Calculated properties

HgCdPCl (001) surface (#51) | r2SCAN+rVV10 | ionization energy: 6.03 eV